First-principles data

Q: What does PBE+D3(BJ) give for monoclinic AuScI4 [C2/m]?
A: The mean distance from the I site to its first shell of neighbours is 2.893 Å.

Task: estimate the DFT (PBE) result for monoclinic PbGeI4 [C2/m].
Answer: mean distance from the I site to its first shell of neighbours 3.583 Å